Q: What does HSE06 ΔSCF on r2SCAN geometries give for the metal atom (of those within 4 Å) whose 1s level changes most at interstitial H (charge +1) in amorphous Ga-Zn-O with Ga:Zn = 1:2 (remark: not checked against measurements; a learned potential made the glass; without the cell's charged background, about 0.2 eV higher per unit of positive charge; most sites include a lasting rearrangement of the glass)?
A: The mean shift in Ga 2p core-electron binding energy (ΔCEBE) across 10 sites where the atom is gallium, measured from that element's average in the defect-free film is 0.21 eV, the Ga 2p XPS binding-energy shift from the element's average in the defect-free film (lowest of 10 sites occupied by Ga) is -0.14 eV and the highest Ga 2p core-level shift among 10 Ga sites, relative to the mean Ga 2p binding energy of the defect-free film is 0.55 eV.

Q: What does transition-state theory on HSE06-D3(BJ)//r2SCAN+rVV10 with a ωB97M-V cluster correction give for the reaction Si-H* + AlMe3 → Si-AlMe2* + CH4 (ligand exchange on a hydrogen-ended surface) on H-terminated 4H-SiC(0001) with one H per surface Si (0.98 nm² surface cell) (remark: not checked against measurements; on the hexagonally stacked one of this polytype's two terraces)?
A: The common logarithm of the rate coefficient in s⁻¹ for reaction from the adsorbed state at T = 300 °C is -5.2 and the common logarithm of the rate coefficient in s⁻¹ for reaction from the adsorbed state at T = 400 °C is -2.8.

Task: estimate the HSE06-D3(BJ)//r2SCAN+rVV10 result for the reaction Si* + F* + CF3COOH(g) → Si(CF3COO)* + HF(g) at a top Si atom (originally bonded to 3 N and 1 F) on β-Si3N4(0001) with F and NH coverages of 6.0 and 6.0 nm⁻², respectively (surface unit cell of 1.50 nm²) (remark: not checked against measurements).
Answer: reaction energy ΔE for taking up the ligand 0.38 eV

Q: What does LAK with a full core hole on r2SCAN geometries give for an O atom (neighbours Ga at 1.91 Å (which has 5 O), Zn at 2.05 Å (5 O), In at 2.31 Å (6 O), In at 2.57 Å (6 O)) in amorphous In-Ga-Zn oxide (In:Ga:Zn = 10:1:1) (defect-free, quenched sample 7, rearranged to a lower form, 1 eV broadening, energy scale calibrated to ZnO's measured peak) (remark: not checked against measurements; a learned potential made the glass)?
A: The cross section at the 1st of 4 maxima in the O K-edge NEXAFS spectrum is 1.27 Mb, the absolute height of the 2nd of 4 peaks in the oxygen K-edge absorption spectrum is 0.78 Mb, the O K-edge absorption cross section at the 3rd of 4 peaks is 0.47 Mb and the σ_peak (O K-edge, peak 4 of 4) is 0.40 Mb.

Q: What does ωB97M-V/SMD//B3LYP-D4 with 12 explicit outer waters and a learned potential's vibrations give for the aqueous conversion of [MoO(NO3)(OH)2(H2O)2] (octahedral, doublet, ligand bound by 1 O) to [MoO(NO3)(OH)2(H2O)] (octahedral, doublet, ligand bound by 2 O) (balanced by liquid water; ligand, in any protonation state: nitrate) (remark: not checked against measurements; unsure by about 10 kJ/mol)?
A: The standard Gibbs free energy change at 25 °C is 18.0 kJ mol⁻¹.

Task: estimate the r2SCAN on r2SCAN+rVV10 geometries result for the reaction Se-Se + HCl → Se-Cl + H-Se of one molecule with one Se-Se bond in amorphous phase of As2Se3 (at the bond with the lowest TS energy found) (remark: barely checked against measurements; a learned potential made the glass; probably about 0.2 eV too low, to judge by coupled cluster on molecules).
Answer: energy barrier relative to the most stable pre-reaction complex at the bond 0.58 eV

Task: estimate the harmonic transition-state theory on rev-vdW-DF2 result for the breakdown of surface-bound SiI2N(CH3)2 to adsorbed N(CH3)2 and SiI2 fragments on (010)-oriented ScSi (Sc/Si surface termination, unit cell edges c < a < b) (remark: this method missed its lab check on barriers; a reactant or product has no intact minimum; further bonds break past the saddle).
Answer: 200 °C forward rate constant, log10(k/s⁻¹) 5.9, 300 °C forward rate constant, log10(k/s⁻¹) 7.2 and 400 °C forward rate constant, log10(k/s⁻¹) 8.2

Task: estimate the r2SCAN on r2SCAN+rVV10 geometries result for a Si atom (bonded to 2 H and N, and to 2 O of the surface) of intact adsorbed SiH3(NMe2) on hydroxylated m-HfO2(-111) with terminal and bridging OH coverages of 2.3 and 2.3 nm⁻² (adsorbate coverage of 0.76 per nm²).
Answer: atoms-in-molecules (AIM) charge on Si in the ground state 2.93 e, Bader charge on Si in the core-hole state, including the charge of the hole 2.40 e and adsorbate's uptake of Bader electrons in response to core ionisation (overstates the charge transfer) 0.66

Q: What does PBEsol ΔSCF on r2SCAN+rVV10 geometries give for a C atom (bonded to 2 H, C and Ga, and to Ta of the surface) of intact adsorbed GaEt3 on bare cubic TaN(100), distorted (coverage 0.65 per nm²) (remark: its lab check passed, but had no case like this; the thin slab distorts; the surface is metastable, as it has a lower form; the slab is probably too thin, so it may be 0.4 eV off)?
A: The C 1s core-level binding energy (CLBE, Fermi-level reference, aligned to one measured peak) is 284.58 eV.

Task: estimate the r2SCAN+rVV10 result for polar o-Hf0.5Zr0.5O2 co-doped on the cation sublattice with La (3.12%) and P (3.12%) (at zero stress, one Hf15Zr15LaPO64 SQS realization, spatially uniform switching, roles of polar and spacer layers exchanged).
Answer: mean anion displacement relative to the cations 0.520 Å and mean effective charge of an anion over its switching displacement -1.93 e

Q: What does r2SCAN meta-GGA give for a Zn atom (bonded to 4 O; 3.52 Å from the defect) at interstitial H (charge +1; as a hydroxyl; nearest metals Zn at 2.4 Å, Ga at 2.5 Å, In at 2.7 Å, In at 2.7 Å and In at 3.0 Å) in amorphous indium gallium zinc oxide with an atomic ratio of In:Ga:Zn = 5:1:6 (remark: not checked against measurements; a learned potential made the glass; includes a lasting rearrangement of the glass; without the cell's charged background, about 0.2 eV higher per unit of positive charge; with the core hole its sign may differ)?
A: The Zn 1s binding energy shift in the initial-state approximation, relative to the Zn mean in the pristine film is 0.13 eV and the initial-state chemical shift of the Zn 1s XPS binding energy from the same atom's defect-free value is 0.00 eV.

Q: What does r2SCAN+rVV10//rev-vdW-DF2 give for *SiHF → *SiF + *H over Ir(100) (remark: not checked against measurements)?
A: The reaction energy at infinite separation of the adsorbed species is -1.87 eV.

Task: estimate the DFT-LDA result for polar o-HfO2 co-doped on the cation sublattice with Sr (3.12%) and W (3.12%) (fully relaxed, one Hf30SrWO64 SQS, uniform switching through the tetragonal P4_2/nmc structure) (remark: the same calculation in r2SCAN+rVV10 missed its lab check; probably an upper bound; the tetragonal structure is distorted; real films switch at far lower fields).
Answer: forward intrinsic coercive field (maximum-slope estimate from the switching path) 17.9 MV/cm and backward-switching intrinsic Ec, from the steepest gradient of the energy–polarization path 18.3 MV/cm

Task: estimate the r2SCAN meta-GGA result for Fd-3m diamond containing 1.4×10²¹ cm⁻³ of substitutional Te (0.781% of all C sites) (periodic array of neutral dopants, at the undoped r2SCAN lattice, second-lowest competing form, site symmetry -43m) (remark: not checked against measurements).
Answer: ΔE relative to the most stable form with 3m site symmetry 0.38 eV, interatomic distance from Te averaged over its first nearest neighbors (1NN) 1.912 Å, off-site displacement of the tellurium atom 0.00 Å and magnetic moment per dopant atom 0.57 μB

Task: estimate the ωB97M-V/C-PCM//B3LYP-D4 with no outer waters and a literature proton hydration energy result for the aqueous-phase deprotonation step [Ru(SO4)(H2O)5] → [Ru(SO4)(OH)(H2O)4]⁻ + H⁺ (ligand, in any protonation state: sulfate) (remark: the same calculation in ωB97M-V/SMD missed its lab check; a structure keeps a stray imaginary mode).
Answer: acid dissociation exponent at 25 °C 12.3

Q: What does HSE06 hybrid DFT give for a nearest-neighbor Ca_Al–Be_Al pair in wurtzite AlN (P63mc, hexagonal) (charge -1, spin 1/2, about C1 symmetry, nucleus: Al with 4 N at 1.88 to 1.90 Å, 4.35 Å from the atom with the most spin) (remark: the isotropic part lacks core polarization)?
A: The smallest-magnitude principal component of A(²⁷Al) is 7.43 MHz, the aluminum-27 A-tensor principal value ranked second by magnitude is 7.56 MHz and the largest-magnitude principal value of the ²⁷Al hyperfine tensor is 16.2 MHz.

Q: What does HSE06 hybrid DFT give for a nearest-neighbor Si_Ga–Li_Ga pair in wurtzite GaN (P63mc, hexagonal) (charge +1, spin 1, about C1 symmetry, nucleus: Ga with 4 N at 1.92 to 1.98 Å, 1.94 Å from the atom with the most spin) (remark: the isotropic part lacks core polarization)?
A: The smallest-magnitude principal value of the ⁶⁹Ga hyperfine tensor is -51.6 MHz, the ⁶⁹Ga A-tensor eigenvalue of intermediate magnitude is -52.9 MHz and the largest-magnitude principal value of the ⁶⁹Ga hyperfine tensor is -53.8 MHz.

Q: What does PBEsol on HSE06 geometries give for O on C's site next to O on C's site in C (Fd-3m) (charge -1, spin 1/2, about Cs symmetry, nucleus: O with 2 C at 1.37 Å, part of the defect, 2.61 Å from the atom with the most spin)?
A: The ¹⁷O isotropic hyperfine coupling constant is -3.96 MHz, the ¹⁷O anisotropic HFCC A_aniso (A∥ = A_iso + 2A_aniso) is -9.57 MHz, the nuclear quadrupole coupling constant of ¹⁷O is -12.6 MHz and the N↑ − N↓ in the atom's Voronoi cell is 0.048 electrons.

Task: estimate the ωB97M-V/C-PCM//B3LYP-D4 with no outer waters result for the aqueous-phase conversion of [Ce(H2O)8]³⁺ to [Ce(C5HF6O2)(H2O)6]²⁺ by uptake of C5HF6O2⁻ and loss of 2 H2O (ligand, in any protonation state: hexafluoroacetylacetonate) (remark: the same calculation in ωB97M-V/SMD missed its lab check).
Answer: common logarithm of the equilibrium binding constant at 25 °C 10.2

Q: What does r2SCAN+rVV10//rev-vdW-DF2 give for the elementary step Si2H6* → SiH3SiH2* + H* on the Si termination of Mo3Si(110) at 7.4 nm⁻² Br precoverage (1.35 nm² surface supercell) (remark: the same calculation in rev-vdW-DF2 missed its lab check on clean surfaces' barriers; the layer rearranges into a higher form than its reference, and a lower one may exist; an adsorbed state may be short-lived)?
A: The ETS − E(separately adsorbed products) is 0.76 eV.

Task: estimate the HSE06 on r2SCAN geometries result for a Ga atom (bonded to 4 O; 3.66 Å from the defect) at an O vacancy (charge 0; the missing O was bonded to 2 Ga and 1 Zn; nearest metals Ga at 1.4 Å, Ga at 1.5 Å, Zn at 2.1 Å, Zn at 3.1 Å and Ga at 3.1 Å) in amorphous Ga-Zn oxide (Ga:Zn = 2:1) (remark: such values missed their lab check; a learned potential made the glass).
Answer: C_Q (e²qQ/h) of ⁷¹Ga -13.6 MHz

Q: What does RPBE//r2SCAN+rVV10 give for the reaction ZrCp(NMe2)3 → Zr(C5H5)(NMe2)2* + NMe2* (dissociative adsorption) on unpassivated TiN(100) surface (surface cell area 1.16 nm²) (remark: not checked against measurements; its electronic state is in doubt)?
A: The adsorption energy prior to reaction, negative for binding is 1.44 eV, the reaction energy from separated reactants to product is 0.84 eV and the reaction energy at the most stable site found, from separated reactants to product is 0.85 eV.

Task: estimate the HISS result for an O vacancy with added 2 F near the interface of orthorhombic Hf0.5Zr0.5O2(100) on amorphous SiO2 (1.9 Å into the amorphous SiO2 from interface 1) (remark: one site in one model; not checked against measurements).
Answer: energy required to remove 2 F as free atoms, with the charge staying at 0 9.30 eV, binding energy (positive if bound) relative to 2 free F atoms (Fermi level at mid-gap of orthorhombic Hf0.5Zr0.5O2) 9.30 eV and binding energy (positive if bound) relative to 2 free F atoms (Fermi level at the CBM of orthorhombic Hf0.5Zr0.5O2) 9.30 eV

Task: estimate the HSE06 hybrid DFT result for a nearest-neighbor B_Be–B_Be pair in bromellite (BeO) (most stable configuration of each charge state) (remark: the pair may not be bound; its two charges lie on unlike sites or axes; not checked against measurements).
Answer: (2+/0) transition level above the valence band 6.06 eV, pressure coefficient of the (+2/0) charge transition level with respect to the valence band edge 18 meV/GPa and rate of change with pressure of EC − ET for the (+2/0) level 32 meV/GPa

Task: estimate the DD-RSH-CAM result for a Si_i center in normal spinel Al2MgO4 (remark: a lower state may be missing; the guest may have taken a host atom's site; this method missed its lab check).
Answer: highest thermodynamically stable charge state 4 e

Q: What does HSE06+D3(BJ)//r2SCAN+rVV10 give for Co_4 on the (101) face of α-cristobalite SiO2, single silanol number 4.9 OH/nm² (unreacted adsorbed state) (remark: the same calculation in r2SCAN+rVV10 missed its lab check; may include a change of the surface itself; rests on an intact structure that is metastable against reacting with the surface; the program warned about an electronic state; the flat form isn't level)?
A: The E(heaped or upright) − E(flat-lying) is 0.04 eV.

Task: estimate the r2SCAN on r2SCAN+rVV10 geometries result for P-doped 2H-MoS2 (P63/mmc) with 1.56% of S sites substituted (5.8×10²⁰ cm⁻³) (layered bulk crystal, periodic neutral dopants, pristine r2SCAN+rVV10 cell, no SOC) (remark: not checked against measurements).
Answer: valence band maximum minus Fermi energy for the pristine crystal with an equal number of holes in the rigid-band picture 0.321 eV and rigid-band density of states at the Fermi level of the undoped host at the same hole concentration 2.9e+21 per eV per cm³

Task: estimate the r2SCAN meta-GGA result for ZnSe (space group F-43m) doped with 3.4×10²⁰ cm⁻³ I occupying 1.56% of the Se sublattice (periodically doped with neutral impurities, r2SCAN cell parameters from before doping, excluding SOC) (remark: the same calculation in HSE06 missed its lab check).
Answer: calculated bandgap shift upon doping, measured between the host-like band edges 0.005 eV

Task: estimate the r2SCAN+rVV10 result for the etch step (*Si)3SiBr + NH3(g) → (*Si)3Si(NH2) + HBr(g) (NH3 replacing Br) on Si(111) surface with each topmost Si atom bonded to one Br atom (1.15 nm² supercell).
Answer: ZPE correction to Ea (adsorbed state → TS) 0.12 eV, vibrational zero-point correction to the saddle-point energy relative to the infinitely separated reactants 0.14 eV, zero-point energy correction to the adsorption energy prior to reaction 0.03 eV and ZPE contribution to the overall reaction energy (reactants and products both separated) -0.10 eV

Task: estimate the r2SCAN meta-GGA result for a Zn atom (with a share of the trapped electrons; neighbours O at 1.98, 1.98 and 2.12 Å; nearest metal Zn at 2.50 Å; 2.16 Å from the defect) at an O vacancy holding one H (charge -1; as H on metal; the missing O was bonded to 1 In and 3 Zn; nearest metals Zn at 2.2 Å, Zn at 2.2 Å, Zn at 2.2 Å, In at 2.3 Å and Zn at 2.7 Å) in amorphous In-Zn-O with In:Zn = 1:1 (remark: not checked against measurements; a learned potential made the glass; it may ionize in a larger cell; metals trap two of the electrons, and in HSE06 such forms are almost never as stable as charge +1; without the cell's charged background, about 0.2 eV higher per unit of positive charge; with the core hole its sign may differ).
Answer: Zn 1s binding energy shift in the initial-state approximation, relative to the Zn mean in the pristine film 0.90 eV and initial-state chemical shift of the Zn 1s XPS binding energy from the same atom's defect-free value 0.67 eV

Task: estimate the rev-vdW-DF2 on r2SCAN+rVV10 geometries result for the reaction Si-N + HBr → Si-Br + H-N of one molecule with one Si-N bond in Si28B24N54C8H10 model of amorphous SiBCN with 8 at.% hydrogen (at the bond with the lowest TS energy found) (remark: barely checked against measurements; the glass is a bond-switching model; this glass's gap and easiest reactions may be those of defects; probably about 0.2 eV too low, to judge by coupled cluster on molecules; the molecule may have easier ways to react; the attacked bond doesn't fully break).
Answer: energy barrier relative to the most stable pre-reaction complex at the bond 0.20 eV

Task: estimate the DD-RSH-CAM result for a Bi_Mg center in ordered Mg0.25Zn0.75Se (P-43m, cubic) (alloy with an ordered atomic arrangement) (remark: a lower state may be missing; a further charge may be stable).
Answer: highest thermodynamically stable charge state 1 e and lowest thermodynamically stable charge state -1 e